Calculated properties

crystal  space group  method  volume [Å³/atom]
PtLaSn2  Cmcm  PET-MAD-S 1.6 (machine-learned potential)  24
PdFeBaP2  F222  MACE-MPA-0 (machine-learned potential)  20